{"compound": "TiNi2Cu", "space_group": "I-4m2", "method": "SevenNet-l3i5 (machine-learned potential)", "cell volume per atom [Å3/atom]": 12}
{"compound": "CsKAgAs", "space_group": "Ama2", "method": "HLE16", "relative permittivity ε_r (electronic contribution, averaged over directions)": 5.109, "zero-frequency electronic refractive index (directional average)": 2.260}